Formula; System; Theory; Remark; Fraction of the surface covered by the molecules' van der Waals spheres; Diameter of the widest opening [Å]; Mean height of the molecules' top atoms above the surface [Å]
amorphous SiO2 film surface with an areal OH density of 4.1/nm²; inhibitor layer of chlorotrimethylsilane (bound by SiMe3Cl + H* → SiC3H9* + HCl), A = 1.45 nm², θ = 0.7 molecules nm⁻²; r²SCAN+rVV10; "one patch of a glass that a learned potential made; the slab has a lower form; this layer may not form"; 0.20; 10.1; 2.7
Ru(0001)-(2×2)-O (0.25 ML, hcp sites); full inhibitor layer of aniline (bound by aniline → C6H6N* + ½ H2), A = 1.76 nm², θ = 4.0 molecules nm⁻²; r²SCAN+rVV10; some protons have moved; 0.94; 1.1; 4.9
clean molybdenum (110) surface; inhibitor layer of 1,2,4-triazole (bound by triazole → C2H3N3*), A = 1.54 nm², θ = 0.7 molecules nm⁻²; r²SCAN+rVV10; -; 0.18; 9.2; 2.7
adsorbate-free amorphous HfO2; full inhibitor layer of (dimethylamino)trimethylsilane (bound by SiMe3(NMe2) → SiC3H9* + C2H6N*), A = 1.19 nm², θ = 0.8 molecules nm⁻²; r²SCAN+rVV10; "one more molecule would fit; one patch of a glass that a learned potential made; sensitive to the site"; 0.43; 6.2; 3.9
TiN (100), bare; inhibitor layer of butylamine (bound by BuNH2 → C4H10N* + ½ H2), A = 1.78 nm², θ = 0.6 molecules nm⁻²; r²SCAN+rVV10; -; 0.17; 11.4; 4.6
amorphous Al2O3 film surface with an areal OH density of 7.2/nm²; inhibitor layer of butyltrihydroxysilane (bound by Si(nBu)(OH)3 + OH* → SiC4H11O3* + H2O), A = 1.11 nm², θ = 0.9 molecules nm⁻²; r²SCAN+rVV10; "one patch of a glass that a learned potential made; sensitive to the site; the slab has a lower form"; 0.36; 6.9; 3.1
bare W(110); inhibitor layer of butylphosphonic acid (bound by BuPO3H2 → PC4H10O3* + ½ H2), 1.48 nm² cell, 0.7 molecules per nm²; r²SCAN+rVV10; -; 0.26; 7.9; 5.0
bare Cu(111); inhibitor layer of 1-octanethiol (bound by OctSH → C8H17S* + ½ H2), 1.48 nm² cell, 0.7 molecules per nm²; r²SCAN+rVV10; -; 0.36; 8.3; 4.4